Relaxed structures from a DFT study of one Xe atom in amorphous GeS2

They can include metastable forms, forms that only their symmetry keeps from distorting, and reference structures, such as a clean host or a free molecule. Many lattices were held, and may come from another functional. Learned potentials proposed many of the starting structures, and made any amorphous part.

A cell of the film with one added Xe (34 Ge, 68 S and 1 Xe atoms), relaxed in r2SCAN+rVV10:
103
Lattice="13.929 0.1517 0.3745 0.147 13.489 0.2666 0.3714 0.2651 14.7419" pbc="T T T"
Ge 4.448 4.195 0.229
S 8.328 0.529 0.265
Ge 8.795 6.344 0.529
Ge 6.324 1.226 0.714
S 11.862 2.109 0.961
S 1.47 10.851 0.984
S 3.079 2.722 1.154
S 10.15 7.79 1.562
S 4.742 5.758 1.81
Ge 2.737 6.733 1.871
S 13.219 8.401 2.142
S 8.395 4.986 2.273
Ge 0.959 9.442 2.622
S 1.353 5.22 2.736
Ge 12.518 1.075 2.82
S 11.953 5.023 2.808
S 11.721 12.58 2.761
S 0.769 0.774 2.866
S 5.96 1.774 2.869
Ge 10.079 6.184 3.106
S 2.845 8.434 3.298
Ge 13.435 6.559 3.362
S 7.236 8.829 3.418
S 4.798 11.611 4.127
S 10.708 9.766 4.196
S 5.984 7.504 4.369
S 0.42 10.62 4.446
S 8.057 12.428 4.379
Ge 6.057 13.437 4.361
Ge 12.219 11.349 4.544
S 2.754 2.823 4.647
Ge 6.782 10.635 4.641
S 11.564 1.884 4.717
Ge 0.867 1.711 4.872
S 9.692 6.675 5.243
S 13.349 7.202 5.492
S 12.982 3.102 5.562
Ge 11.343 8.144 5.558
S 5.465 1.01 6.038
S 5.207 4.656 6.04
S 11.637 12.415 6.426
S 1.516 13.404 6.52
Ge 3.234 3.766 6.61
Ge 6.141 7.992 6.577
S 7.102 9.974 6.755
Ge 3.567 0.431 7.043
S 1.76 5.392 6.966
S 4.004 8.422 7.139
S 9.77 4.011 7.732
S 11.268 8.676 7.705
S 7.407 6.692 7.892
Ge 11.821 10.81 7.962
S 4.175 11.879 7.987
Ge 6.014 4.974 8.097
Ge 3.02 6.768 8.226
S 3.143 2.249 8.277
S 13.985 10.863 8.674
S 8.746 0.442 8.871
S 12.287 0.845 8.994
S 6.507 3.01 9.036
Ge 14.179 13.023 9.017
Ge 8.701 2.632 9.136
S 12.869 4.438 9.357
S 4.355 5.514 9.48
S 1.462 7.82 9.452
Ge 10.704 4.686 9.65
S 10.537 11.068 9.729
Ge 3.182 11.652 9.971
S 10.259 6.779 10.23
Ge 10.69 13.214 10.323
S 1.654 13.267 10.292
S 1.744 4.472 10.572
Ge 2.604 9.345 10.629
S 9.779 3.166 11.007
S 4.584 8.487 11.057
Ge 13.529 4.551 11.484
Xe 7.162 5.824 11.525
S 4.691 12.218 11.518
S 7.582 9.971 11.64
S 3.665 2.1 12.245
Ge 5.441 10.211 12.175
S 12.895 2.558 12.322
Ge 10.934 6.804 12.361
S 1.439 9.988 12.45
Ge 2.614 4.033 12.54
S 13.139 6.522 12.461
S 10.73 13.3 12.487
S 10.714 8.914 13.002
S 4.141 5.496 13.116
Ge 8.393 12.979 13.289
Ge 8.585 9.426 13.579
S 10.08 5.275 13.745
S 1.036 4.268 14.105
S 1.326 0.525 14.301
Ge 3.418 1.405 14.331
Ge 13.956 2.474 14.289
Ge 2.721 9.669 14.259
S 4.93 10.057 14.34
S 6.746 3.506 14.464
S 2.244 7.554 14.644
S 7.422 7.764 14.559
S 8.771 11.184 14.833
S 5.246 13.5 15.034

A cell of the film (34 Ge and 68 S atoms), relaxed in r2SCAN+rVV10:
102
Lattice="13.929 0.1517 0.3745 0.147 13.489 0.2666 0.3714 0.2651 14.7419" pbc="T T T"
S 8.336 0.48 0.318
Ge 8.753 6.35 0.495
Ge 6.351 1.25 0.721
S 11.962 2.159 0.954
S 1.508 10.863 0.996
S 3.12 2.788 1.071
S 10.043 7.857 1.533
S 4.752 5.782 1.778
Ge 2.732 6.718 1.836
S 13.228 8.423 2.104
S 8.33 5.051 2.279
Ge 0.968 9.445 2.612
S 1.315 5.207 2.665
S 11.792 12.602 2.747
Ge 12.616 1.093 2.798
S 11.885 5.082 2.761
S 0.867 0.813 2.86
S 5.94 1.791 2.872
Ge 10.02 6.257 3.091
Ge 13.412 6.571 3.317
S 2.831 8.401 3.287
S 7.184 8.816 3.416
S 4.775 11.634 4.149
S 10.735 9.771 4.201
S 8.043 12.423 4.336
S 5.994 7.476 4.424
S 0.441 10.617 4.446
Ge 6.054 13.452 4.363
Ge 12.246 11.36 4.538
Ge 6.758 10.639 4.627
S 11.645 1.891 4.688
S 2.814 2.901 4.673
Ge 0.931 1.77 4.864
S 9.68 6.712 5.247
S 13.035 3.162 5.497
S 13.36 7.187 5.457
Ge 11.364 8.146 5.568
S 5.484 1.015 6.053
S 5.306 4.637 6.168
S 11.638 12.409 6.421
S 1.516 13.463 6.526
Ge 6.179 8.017 6.618
Ge 3.293 3.791 6.664
S 7.133 10.006 6.74
S 1.836 5.436 7.009
Ge 3.574 0.455 7.051
S 4.048 8.466 7.176
S 11.321 8.653 7.727
S 9.672 3.946 7.794
S 7.435 6.754 7.984
Ge 11.825 10.806 7.96
S 4.136 11.893 7.991
Ge 6.058 5.029 8.235
S 3.163 2.26 8.309
Ge 3.068 6.827 8.28
S 13.986 10.905 8.684
S 8.657 0.412 8.938
S 12.223 0.854 9.011
Ge 14.14 13.065 9.041
Ge 8.644 2.594 9.255
S 12.778 4.536 9.339
S 6.497 3.186 9.405
S 1.478 7.883 9.46
S 4.402 5.624 9.589
Ge 10.606 4.656 9.701
S 10.507 11.049 9.701
Ge 3.155 11.71 9.984
S 9.887 6.658 10.34
Ge 10.637 13.185 10.338
S 1.621 13.323 10.306
S 1.735 4.541 10.51
Ge 2.603 9.404 10.65
S 9.816 3.08 11.077
S 4.597 8.573 11.062
Ge 13.519 4.597 11.447
S 4.667 12.307 11.518
S 7.577 10.074 11.584
S 3.685 2.146 12.166
Ge 5.442 10.307 12.164
S 12.929 2.599 12.304
S 13.068 6.583 12.359
Ge 10.849 6.787 12.356
Ge 2.688 4.113 12.453
S 1.445 10.035 12.472
S 10.708 13.232 12.503
S 4.328 5.506 12.982
S 10.697 8.917 12.953
Ge 8.37 12.962 13.326
Ge 8.568 9.417 13.494
S 10.122 5.252 13.798
S 1.099 4.359 14.012
Ge 14.032 2.54 14.25
S 1.378 0.578 14.262
Ge 3.461 1.46 14.26
S 7.418 7.636 14.255
Ge 2.755 9.692 14.257
S 4.957 10.123 14.332
S 6.823 3.527 14.459
S 2.294 7.559 14.591
S 8.697 11.121 14.834
Ge 4.893 4.505 14.904
S 5.272 13.551 14.991

A cell of the film with one added Xe (34 Ge, 68 S and 1 Xe atoms), relaxed in r2SCAN+rVV10:
103
Lattice="14.9965 0.2922 0.1177 0.3114 13.8391 -0.1146 0.1406 -0.1104 13.7035" pbc="T T T"
S 12.084 0.37 0.307
Ge 11.617 5.276 0.314
S 3.203 3.695 0.518
Ge 1.582 1.62 0.593
S 1.533 10.049 0.632
S 12.562 10.439 0.589
S 6.065 5.778 0.881
S 8.692 1.818 1.012
S 9.555 5.49 1.079
S 2.985 13.821 1.294
Ge 14.875 4.89 1.48
Ge 12.508 12.435 1.512
Ge 10.57 0.962 1.826
S 14.913 2.695 1.923
Ge 4.794 4.346 2.014
S 12.902 5.606 2.135
Ge 9.358 3.588 2.199
S 4.654 8.89 2.437
S 14.523 12.64 2.472
S 5.268 2.242 2.567
S 1.421 5.605 2.622
Ge 5.799 7.012 2.739
S 5.897 12.252 2.827
S 10.707 12.834 2.755
S 14.331 8.861 2.906
S 8.145 9.291 2.854
S 11.186 2.689 3.096
Ge 6.171 10.155 3.462
S 7.993 4.308 3.786
S 7.743 7.492 3.767
S 4.51 5.557 3.854
Ge 14.436 10.897 3.853
Ge 0.345 7.002 3.998
Ge 6.708 2.569 4.238
S 7.852 0.692 4.514
Ge 6.542 13.06 4.814
S 1.218 11.062 4.942
S 12.525 11.206 4.918
S 12.13 7.388 5.122
S 2.049 7.557 5.32
S 13.812 6.332 5.492
S 6.028 10.078 5.7
S 4.676 13.713 5.838
S 7.553 11.436 5.958
S 5.847 3.266 6.164
Ge 12.467 9.371 6.153
S 1.368 1.296 6.324
Ge 1.143 9.321 6.316
S 9.493 2.992 6.438
S 12.892 2.465 6.598
S 10.505 9.928 7.037
S 2.834 4.49 7.287
S 9.611 6.351 7.41
Ge 7.533 2.648 7.483
S 14.219 9.251 7.552
S 2.664 10.127 7.69
Ge 14.566 1.553 7.788
Ge 11.051 2.221 7.821
Ge 2.243 2.46 8.02
Ge 5.109 0.079 8.057
S 14.449 13.243 8.112
S 7.289 0.567 8.251
S 10.486 0.167 8.389
Ge 10.011 8.298 8.428
S 4.63 7.193 8.987
S 5.298 11.938 8.967
S 3.903 1.544 9.219
S 7.336 4.094 9.158
Ge 9.311 5.092 9.219
Ge 3.034 5.64 9.179
S 0.41 2.524 9.299
Ge 2.909 8.592 9.279
S 8.039 8.833 9.265
S 1.304 7.036 9.449
Ge 12.625 13.442 9.446
S 11.151 3.769 9.515
S 11.741 7.973 9.782
S 12.352 11.416 10.195
Ge 14.756 11.169 10.281
S 12.859 1.333 10.805
S 3.248 4.164 10.837
S 8.52 12.256 10.798
S 3.01 10.01 10.993
Ge 6.266 12.192 11.013
Ge 8.272 10.066 11.115
S 9.067 5.892 11.294
Ge 10.834 2.27 11.587
Ge 10.596 7.488 11.604
S 6.177 10.082 11.826
S 14.841 8.908 11.962
S 1.736 1.246 12.183
S 14.961 12.512 12.267
S 5.501 13.738 12.314
Xe 6.668 3.086 12.387
Ge 2.01 8.741 12.511
S 9.667 9.235 12.613
Ge 3.226 13.001 12.65
Ge 2.523 5.121 12.724
S 12.419 3.397 12.939
S 0.329 4.944 12.874
S 3.47 7.106 12.969
S 12.233 7.082 13.014
Ge 14.725 10.679 13.406

A cell of the film with one added Xe (34 Ge, 68 S and 1 Xe atoms), relaxed in r2SCAN+rVV10:
103
Lattice="14.9965 0.2922 0.1177 0.3114 13.8391 -0.1146 0.1406 -0.1104 13.7035" pbc="T T T"
S 12 0.371 0.264
Ge 11.658 5.23 0.346
S 3.354 3.694 0.414
S 12.554 10.425 0.442
Ge 1.778 1.69 0.575
S 1.553 10.034 0.611
S 6.235 5.601 0.778
S 8.586 1.927 0.948
S 9.655 5.516 1.227
S 2.93 0.052 1.311
Ge 12.378 12.389 1.412
Ge 14.963 4.874 1.456
Ge 10.42 0.924 1.742
S 0.089 2.397 1.805
Ge 4.856 4.361 2.006
S 12.978 5.516 2.144
S 5.002 8.915 2.09
Ge 9.328 3.583 2.254
Ge 6.036 7.002 2.542
S 14.322 12.628 2.501
S 1.48 5.678 2.56
S 10.5 12.739 2.562
S 5.208 2.282 2.716
S 6.093 12.266 2.743
S 14.233 8.857 2.854
S 8.411 9.311 2.897
S 11.09 2.543 3.124
Ge 6.381 10.154 3.33
S 4.617 5.73 3.732
S 7.921 7.478 3.686
S 7.999 4.336 3.858
Ge 0.337 7.043 3.922
Ge 14.255 10.865 3.861
Ge 6.688 2.624 4.352
S 7.862 0.754 4.57
Ge 6.587 13.057 4.781
S 1.026 11.099 4.946
S 12.32 11.068 4.919
S 12.12 7.247 5.183
S 2.026 7.648 5.248
S 13.883 6.296 5.438
S 6.069 10.04 5.554
S 4.688 13.669 5.781
S 7.555 11.412 5.936
S 1.297 1.344 6.227
Ge 12.361 9.253 6.209
S 5.828 3.331 6.28
Ge 1.077 9.353 6.313
S 9.409 3.064 6.597
S 12.819 2.554 6.723
S 10.354 9.78 7.056
S 2.647 4.515 7.249
Ge 7.461 2.644 7.633
S 14.165 9.226 7.569
S 2.641 10.193 7.638
Ge 14.536 1.508 7.748
S 9.405 6.304 7.665
Ge 10.973 2.211 7.926
Ge 5.112 0.041 8.007
Ge 2.223 2.422 7.959
S 14.377 13.199 7.987
S 7.291 0.499 8.19
S 10.772 13.955 8.268
Ge 9.761 8.307 8.601
S 4.685 7.209 8.811
Xe 13.713 5.598 9.006
S 3.972 1.606 9.096
Ge 3.057 5.689 9.097
S 5.344 11.98 9.056
Ge 3.028 8.668 9.221
S 0.499 2.23 9.354
Ge 12.626 13.42 9.406
S 7.196 3.876 9.477
Ge 9.109 5.008 9.455
S 1.414 7.162 9.457
S 7.819 8.901 9.475
S 10.921 3.644 9.709
S 11.464 8.222 9.991
S 12.409 11.416 10.215
Ge 14.82 11.222 10.259
S 12.862 1.326 10.745
S 3.316 4.209 10.755
S 8.69 12.28 10.768
S 3.134 10.034 10.975
Ge 6.443 12.478 11.01
Ge 8.213 10.161 11.296
S 8.933 5.855 11.508
Ge 10.838 2.093 11.714
Ge 10.433 7.493 11.79
S 14.891 8.945 11.904
S 6.202 10.53 12.138
S 5.42 0.398 12.171
S 1.857 1.326 12.155
S 15.058 12.548 12.259
Ge 2.063 8.77 12.457
Ge 3.554 13.229 12.517
Ge 2.579 5.131 12.655
S 0.387 4.912 12.839
S 12.439 3.37 12.938
S 3.512 7.116 12.93
S 9.415 9.156 12.87
S 12.195 7.058 13.037
Ge 14.763 10.704 13.368

A cell of the film with one added Xe (34 Ge, 68 S and 1 Xe atoms), relaxed in r2SCAN+rVV10:
103
Lattice="14.9965 0.2922 0.1177 0.3114 13.8391 -0.1146 0.1406 -0.1104 13.7035" pbc="T T T"
S 11.903 0.316 0.275
Ge 11.658 5.219 0.399
S 3.279 3.666 0.453
Ge 1.692 1.612 0.556
S 6.199 5.594 0.628
S 12.481 10.399 0.587
S 1.473 10 0.741
S 8.519 1.918 0.936
S 9.614 5.487 1.169
S 3.194 13.853 1.199
Ge 14.904 4.807 1.545
Ge 12.326 12.391 1.497
Ge 10.339 0.908 1.748
S 4.978 9.029 1.843
S 15.016 2.603 1.93
Ge 4.838 4.413 1.938
Ge 9.275 3.581 2.228
S 12.924 5.452 2.245
Ge 6.015 7.111 2.304
S 14.316 12.622 2.519
S 8.383 9.489 2.57
S 6.095 12.438 2.58
S 1.41 5.563 2.7
S 10.457 12.759 2.652
S 5.157 2.362 2.752
S 14.207 8.81 2.939
S 11.03 2.542 3.103
Ge 6.357 10.296 3.069
S 7.957 7.634 3.333
S 4.599 5.887 3.561
S 7.971 4.403 3.828
Ge 14.274 10.856 3.885
Ge 0.285 6.982 4.026
Ge 6.688 2.678 4.346
S 7.886 0.817 4.516
Ge 6.598 13.127 4.662
S 12.346 11.132 4.934
S 1.054 11.07 4.968
S 12.077 7.325 5.203
S 1.993 7.603 5.311
S 6.032 10.133 5.282
S 13.789 6.317 5.568
S 7.56 11.43 5.734
S 4.708 13.702 5.708
S 1.362 1.394 6.237
Ge 12.363 9.328 6.221
S 5.849 3.234 6.323
Ge 1.058 9.33 6.349
Xe 6.403 6.79 6.51
S 12.882 2.516 6.601
S 9.489 3.047 6.552
S 10.416 9.85 7.163
S 2.867 4.585 7.302
Ge 7.563 2.612 7.619
S 9.791 6.249 7.633
S 14.14 9.267 7.597
Ge 14.587 1.593 7.738
S 2.617 10.101 7.714
Ge 5.114 0.057 7.948
Ge 11.086 2.25 7.878
Ge 2.26 2.521 7.948
S 14.493 13.282 8.066
S 7.305 0.478 8.186
S 10.534 0.198 8.455
Ge 9.992 8.244 8.613
S 5.336 11.946 8.924
S 3.902 1.526 9.113
Ge 2.954 5.675 9.244
S 0.445 2.556 9.252
Ge 9.382 4.998 9.423
S 4.52 7.252 9.35
Ge 2.776 8.625 9.377
S 7.988 8.712 9.426
S 7.47 3.847 9.479
S 1.186 7.04 9.459
Ge 12.713 13.468 9.457
S 11.264 3.729 9.626
S 11.715 8.075 10.001
S 12.398 11.454 10.225
Ge 14.786 11.183 10.392
S 8.638 12.198 10.707
S 12.985 1.316 10.847
S 3.187 4.144 10.837
Ge 6.384 12.337 10.916
S 2.922 10.05 11.076
Ge 8.234 10.06 11.198
S 9.135 5.803 11.485
Ge 10.936 2.2 11.627
Ge 10.578 7.485 11.794
S 6.151 10.309 11.906
S 14.795 8.932 12.014
S 1.803 1.25 12.138
S 5.371 0.206 12.174
S 14.975 12.516 12.39
Ge 3.478 13.133 12.534
Ge 1.961 8.743 12.589
Ge 2.499 5.098 12.734
S 9.51 9.171 12.78
S 0.313 4.912 12.942
S 12.484 3.383 12.981
S 3.421 7.09 13.017
S 12.222 7.095 13.204
Ge 14.682 10.678 13.502

A cell of the film with one added Xe (34 Ge, 68 S and 1 Xe atoms), relaxed in r2SCAN+rVV10:
103
Lattice="14.9965 0.2922 0.1177 0.3114 13.8391 -0.1146 0.1406 -0.1104 13.7035" pbc="T T T"
S 12.108 0.354 0.298
Ge 11.632 5.247 0.309
S 3.235 3.671 0.513
Ge 1.616 1.608 0.592
S 1.559 10.062 0.602
S 12.599 10.424 0.564
S 6.076 5.783 0.91
S 8.705 1.781 1.011
S 9.567 5.451 1.071
S 3.023 13.8 1.27
Ge 14.888 4.859 1.482
Ge 12.541 12.415 1.495
Ge 10.587 0.928 1.818
S 14.937 2.664 1.922
Ge 4.808 4.336 2.026
S 12.913 5.57 2.135
Ge 9.371 3.552 2.197
S 4.666 8.879 2.496
S 14.552 12.621 2.459
S 5.29 2.228 2.569
S 1.435 5.564 2.63
S 10.734 12.797 2.737
Ge 5.808 6.998 2.781
S 5.94 12.234 2.848
S 14.369 8.833 2.877
S 8.168 9.257 2.876
S 11.198 2.652 3.096
Ge 6.206 10.14 3.494
S 8.013 4.287 3.783
S 7.759 7.466 3.802
Ge 14.465 10.867 3.828
S 4.515 5.532 3.876
Ge 0.361 6.977 3.991
Ge 6.725 2.554 4.244
S 7.881 0.686 4.53
Ge 6.578 13.049 4.835
S 1.24 11.036 4.926
S 12.552 11.183 4.891
S 12.143 7.379 5.099
S 2.062 7.528 5.319
S 13.818 6.315 5.479
S 6.074 10.071 5.732
S 4.703 13.7 5.845
S 7.595 11.435 5.984
Ge 12.487 9.357 6.135
S 5.853 3.258 6.161
S 1.367 1.275 6.324
Ge 1.164 9.301 6.306
S 9.496 2.996 6.448
S 12.888 2.451 6.601
S 10.535 9.922 7.034
S 2.843 4.462 7.287
S 9.648 6.349 7.416
Ge 7.534 2.66 7.493
S 14.236 9.232 7.537
S 2.682 10.109 7.682
Ge 14.563 1.536 7.786
Ge 11.047 2.207 7.826
Ge 2.24 2.437 8.022
Ge 5.118 0.073 8.069
S 14.444 13.222 8.102
S 7.293 0.585 8.277
S 10.482 0.146 8.373
Ge 10.047 8.296 8.432
S 4.651 7.169 8.964
S 5.33 11.931 8.977
S 7.328 4.131 9.145
S 3.88 1.507 9.235
Ge 9.322 5.093 9.224
Ge 3.054 5.62 9.173
S 0.405 2.505 9.298
Ge 2.935 8.572 9.267
S 8.075 8.84 9.268
S 1.328 7.018 9.445
Ge 12.616 13.419 9.434
S 11.139 3.74 9.531
S 11.779 7.961 9.784
Ge 14.762 11.164 10.241
S 12.357 11.391 10.179
S 12.856 1.309 10.789
S 3.27 4.15 10.838
S 8.561 12.265 10.789
S 3.047 9.981 10.985
Ge 6.308 12.205 11.015
Ge 8.313 10.077 11.115
S 9.088 5.901 11.297
Ge 10.838 2.235 11.601
Ge 10.628 7.487 11.606
S 6.224 10.102 11.846
S 14.87 8.881 11.948
S 1.761 1.254 12.179
S 14.98 12.504 12.224
S 5.541 13.767 12.295
Xe 6.728 3.112 12.391
Ge 2.033 8.719 12.5
S 9.714 9.247 12.607
Ge 3.268 13.016 12.614
Ge 2.537 5.099 12.727
S 12.439 3.378 12.921
S 0.344 4.919 12.877
S 3.481 7.083 12.996
S 12.248 7.067 13.033
Ge 14.754 10.669 13.366

A cell of the film with one added Xe (34 Ge, 68 S and 1 Xe atoms), relaxed in r2SCAN+rVV10:
103
Lattice="14.9965 0.2922 0.1177 0.3114 13.8391 -0.1146 0.1406 -0.1104 13.7035" pbc="T T T"
Ge 11.65 5.399 0.297
S 12.176 0.54 0.407
S 3.332 3.679 0.377
Ge 1.7 1.711 0.486
Xe 8.539 12.377 0.457
S 1.569 10.12 0.673
S 12.567 10.626 0.681
S 6.187 5.642 0.779
S 8.815 2.051 1.075
S 2.837 0.071 1.242
S 9.651 5.722 1.193
Ge 14.958 4.936 1.402
Ge 12.622 12.626 1.634
Ge 10.707 1.208 1.942
S 15.026 2.743 1.851
Ge 4.835 4.337 1.965
S 13.019 5.734 2.05
S 4.776 8.854 2.187
Ge 9.425 3.811 2.291
S 1.5 5.662 2.542
S 5.284 2.265 2.61
Ge 5.926 6.992 2.573
S 14.657 12.675 2.552
S 8.193 9.376 2.811
S 5.683 12.233 2.824
S 14.327 8.872 2.901
S 10.993 13.173 3.05
S 11.276 2.96 3.189
Ge 6.156 10.146 3.368
S 4.58 5.632 3.747
S 7.816 7.544 3.666
S 8.003 4.396 3.885
Ge 0.391 7.011 3.95
Ge 14.434 10.896 3.878
Ge 6.717 2.628 4.282
S 7.768 0.677 4.465
Ge 6.419 13.071 4.765
S 12.48 11.126 4.904
S 1.169 11.058 5.022
S 12.154 7.238 5.109
S 2.059 7.585 5.309
S 13.897 6.27 5.442
S 5.954 10.021 5.602
S 4.553 13.764 5.76
S 7.419 11.43 5.907
Ge 12.413 9.254 6.102
S 5.86 3.329 6.225
S 1.287 1.321 6.3
Ge 1.078 9.289 6.352
S 9.424 2.932 6.496
S 12.824 2.448 6.611
S 10.378 9.75 6.887
S 2.76 4.541 7.225
S 9.313 6.2 7.426
S 14.139 9.18 7.548
Ge 7.481 2.575 7.559
S 2.548 10.142 7.748
Ge 14.513 1.571 7.799
Ge 11.011 2.218 7.871
Ge 4.985 0.082 7.975
Ge 2.183 2.509 7.967
S 7.191 0.447 8.109
S 14.413 13.264 8.162
Ge 9.848 8.174 8.338
S 10.448 0.183 8.493
S 4.587 7.24 8.895
S 5.15 11.968 8.92
S 3.86 1.6 9.146
Ge 3.021 5.668 9.123
S 7.906 8.747 9.226
S 0.367 2.584 9.271
Ge 9.215 4.994 9.301
Ge 2.87 8.608 9.316
S 7.389 3.734 9.459
S 11.155 3.807 9.526
S 1.288 7.03 9.526
Ge 12.607 13.463 9.525
S 11.618 7.85 9.636
Ge 14.752 11.189 10.333
S 12.347 11.434 10.275
S 8.544 12.228 10.39
S 3.38 4.215 10.776
Ge 6.325 12.341 10.83
S 12.859 1.362 10.863
S 3.013 10.018 11.027
Ge 8.232 10.104 10.967
S 9.008 5.858 11.351
Ge 10.533 7.481 11.524
Ge 10.828 2.326 11.599
S 6.196 10.303 11.814
S 5.37 0.213 12.117
S 1.804 1.336 12.069
S 14.831 8.959 12.06
S 15.027 12.567 12.285
S 9.659 9.287 12.46
Ge 3.438 13.189 12.458
Ge 2.588 5.146 12.642
Ge 2.013 8.778 12.567
S 0.399 4.942 12.785
S 12.219 7.165 12.905
S 12.398 3.478 12.962
S 3.486 7.134 12.994
Ge 14.745 10.766 13.47

A cell of the film with one added Xe (34 Ge, 68 S and 1 Xe atoms), relaxed in r2SCAN+rVV10:
103
Lattice="14.6854 0.0583 -0.0755 0.0581 14.6414 -0.42 -0.0757 -0.42 13.9816" pbc="T T T"
Ge 13.591 11.763 -0.188
S 0.359 10.087 0.051
S 9.8 14.096 0.449
S 7.569 11.127 0.495
Ge 7.579 13.336 0.517
S 8.109 6.053 0.556
S 14.562 13.572 0.667
S 11.724 10.983 0.837
Xe 3.188 1.115 0.907
Ge 7.427 3.963 0.947
Ge 1.581 7.241 1.1
S 3.046 8.933 1.128
S 9.292 3.005 1.795
S 2.37 5.354 2.007
Ge 10.892 12.652 1.959
S 3.201 12.199 2.105
S 5.619 3.88 2.239
Ge 8.943 0.959 2.54
Ge 7.738 6.999 2.548
S 5.616 7.6 2.495
S 14.595 7.649 2.452
Ge 1.103 12.844 2.512
S 6.923 0.036 2.616
Ge 8.031 10.596 2.626
S 9.175 8.695 2.708
Ge 2.461 10.213 2.866
S 12.209 14.035 3.041
Ge 0.739 5.738 3.482
S 0.412 10.934 3.45
S 9.478 12.025 3.539
S 13.925 4.173 3.666
S 6.229 11.006 3.832
S 0.833 0.143 4.045
S 4.63 14.194 4.117
Ge 6.508 4.337 4.218
S 8.351 5.585 4.168
Ge 5.404 8.966 4.252
Ge 10.504 0.591 4.427
S 3.265 9.312 4.751
S 7.217 2.415 5.134
S 11.507 2.423 5.152
Ge 2.637 0.349 5.316
S 4.89 5.277 5.439
S 3.35 2.483 5.545
Ge 5.287 1.373 5.639
S 1.328 5.935 5.622
Ge 14.268 4.617 5.831
S 6.561 8.521 6.075
S 11.886 11.597 6.15
S 14.035 8.56 6.309
S 9.714 -0.123 6.388
S 10.305 8.276 6.406
S 12.405 5.417 6.732
Ge 6.168 6.447 6.832
Ge 12.251 9.447 6.847
S 0.187 2.694 6.945
S 2.23 14.161 6.904
Ge 11.317 1.294 7.105
S 8.157 5.608 7.397
S 4.837 11.69 7.379
S 13.206 0.165 7.513
S 5.893 0.637 7.637
S 8.685 11.085 7.711
Ge 4.308 13.856 7.701
Ge 12.547 12.816 7.846
Ge 9.624 9.142 8.305
S 3.136 10.963 8.266
S 14.579 12.057 8.51
S 10.534 2.625 8.678
Ge 11.907 4.406 8.668
S 5.337 6.637 8.894
Ge 0.646 3.397 9.003
S 2.21 5.014 9.093
S 11.666 9.606 9.16
Ge 7.523 6.355 9.388
Ge 9.22 12.347 9.424
S 11.075 13.554 9.377
S 7.478 13.74 9.571
S 10.746 5.953 9.69
Ge 12.707 7.333 9.766
S 4.119 14.031 9.933
S 1.52 1.618 10.036
S 5.093 2.925 10.024
S 8.359 8.341 9.961
S 13.591 4.152 10.113
Ge 3.569 11.894 10.274
S 0.545 9.059 10.404
Ge 0.102 11.244 10.663
Ge 3.319 4.057 10.781
S 5.359 10.756 11.023
S 8.015 5.002 11.085
Ge 6.909 12.333 11.194
S 8.92 11.366 11.44
Ge 6.096 4.065 11.636
S 12.948 11.872 11.724
S 1.883 12.106 11.727
S 1.88 2.663 11.778
S 12.397 7.775 12.095
S 4.385 5.384 12.25
Ge 14.488 8.31 12.304
S 1.059 6.45 12.932
S 6.323 13.711 12.866
S 6.74 2.485 13.096

A cell of the film with one added Xe (34 Ge, 68 S and 1 Xe atoms), relaxed in r2SCAN+rVV10:
103
Lattice="14.6854 0.0583 -0.0755 0.0581 14.6414 -0.42 -0.0757 -0.42 13.9816" pbc="T T T"
Ge 13.589 11.755 -0.193
S 0.349 10.073 0.058
S 9.796 14.107 0.438
S 7.566 11.139 0.507
Ge 7.575 13.348 0.525
S 8.109 6.066 0.554
S 14.562 13.57 0.646
S 11.723 10.99 0.842
Ge 7.446 3.97 0.946
Ge 1.585 7.239 1.122
S 3.046 8.935 1.124
S 9.311 3.025 1.807
S 2.389 5.364 2.041
Ge 10.893 12.667 1.952
S 3.208 12.208 2.081
S 5.626 3.876 2.222
Ge 8.96 0.974 2.533
Ge 7.742 7.013 2.548
S 5.623 7.623 2.494
S 14.614 7.656 2.491
Ge 1.111 12.857 2.488
S 6.937 0.06 2.621
Ge 8.038 10.61 2.634
S 9.181 8.708 2.71
Ge 2.466 10.228 2.852
S 12.218 14.051 3.025
S 0.423 10.958 3.448
Ge 0.76 5.744 3.518
S 9.485 12.044 3.539
S 13.953 4.169 3.689
S 6.244 11.019 3.852
S 0.875 0.19 3.966
S 4.637 14.217 4.083
Ge 6.5 4.348 4.207
S 8.345 5.595 4.165
Ge 5.407 8.981 4.257
Ge 10.514 0.604 4.422
S 3.265 9.332 4.741
S 7.215 2.435 5.137
S 11.522 2.425 5.168
Ge 2.645 0.361 5.29
S 4.883 5.293 5.423
Ge 5.292 1.379 5.633
S 3.354 2.49 5.559
S 1.338 5.932 5.663
Ge 14.278 4.609 5.857
S 6.544 8.531 6.091
S 11.866 11.598 6.154
S 14.002 8.553 6.282
S 9.714 -0.118 6.377
S 10.275 8.281 6.409
S 12.405 5.408 6.74
Ge 6.161 6.449 6.83
Ge 12.225 9.444 6.839
S 2.225 14.143 6.863
S 0.189 2.685 6.976
Ge 11.321 1.284 7.112
S 8.154 5.615 7.389
S 4.834 11.674 7.361
S 13.206 0.15 7.525
S 5.896 0.613 7.619
S 8.667 11.097 7.724
Ge 4.3 13.839 7.674
Ge 12.538 12.802 7.855
S 3.131 10.949 8.246
Ge 9.607 9.151 8.31
S 14.568 12.024 8.503
S 10.543 2.609 8.695
Ge 11.901 4.401 8.677
S 5.331 6.617 8.895
Ge 0.636 3.386 9.038
S 2.21 4.988 9.137
S 11.654 9.606 9.158
Ge 7.52 6.353 9.384
Ge 9.206 12.359 9.435
S 11.07 13.554 9.384
S 7.471 13.76 9.588
S 10.739 5.956 9.683
Ge 12.705 7.335 9.757
S 4.099 14.022 9.902
S 5.104 2.902 10.03
S 8.338 8.346 9.961
S 1.488 1.596 10.071
S 13.586 4.18 10.128
Ge 3.559 11.886 10.252
S 0.553 9.034 10.411
Ge 0.1 11.22 10.659
Ge 3.329 4.017 10.808
S 5.355 10.759 11.001
S 8.024 4.994 11.074
Ge 6.89 12.346 11.201
S 8.901 11.378 11.451
Ge 6.114 4.046 11.636
S 12.943 11.842 11.716
S 1.881 12.088 11.714
S 1.892 2.62 11.815
S 12.397 7.758 12.089
S 4.398 5.349 12.267
Ge 14.487 8.291 12.311
S 6.287 13.707 12.886
Xe 12.425 1.427 12.973
S 1.05 6.429 12.959
S 6.797 2.478 13.091
